Simulation summary

DFT-HSE06 gives the Vac_N-O_N complex in zinc-blende boron nitride (charge +1, spin 1/2, about Cs symmetry, nucleus: B with 4 N at 1.55 to 1.57 Å, 2.61 Å from the atom with the most spin, mean of 2 alike) (remark: this charge is never the stable one; in a test radical the isotropic part was over 25% off the all-electron value) a principal ¹¹B hyperfine coupling constant of smallest magnitude of 4.75 MHz, a boron-11 HFC principal value (second largest in magnitude) of 5.10 MHz, a boron-11 HFC principal value (largest in magnitude) of 6.93 MHz and a part of the ¹¹B hyperfine constant a_iso due to core-electron spin polarization of -0.07 MHz.